r2SCAN meta-GGA predicts that SnGa$_{2}$MgN$_{4}$ in Pmm2, No. 25 has a volume per atom of 12.7 Å3/atom.

AM05 gives MoZr$_{2}$Ca in P4/mmm, No. 123 a DOS near E$_{F}$ (about ±0.2 eV) of 0.968 states/eV per atom and a Fermi velocity averaged over the Fermi surface of 2.458 10⁵ m/s.

r2SCAN meta-GGA predicts that Al$_{4}$RhCoIr in Amm2, No. 38 (biaxially strained by +2% in the (001) plane) has a DOS near E$_{F}$ (about ±0.2 eV) of 0.415 states/eV per atom, a strain energy of 12.21 meV atom⁻¹ and a half-trace of the in-plane stress tensor (compression negative) of 6.556 GPa.

MACE-MPA-0 (machine-learned potential) predicts that Ga$_{2}$NiCo in P4/mmm, No. 123 (P4/mmm configuration, 33% heteroatomic pairs) (remark: doubtful: it relaxed to a cell whose proportions differ from the given one's by over 8%) has an energy relative to the P4/mmm ordering with 11% unlike pairs of 2.161 meV atom⁻¹.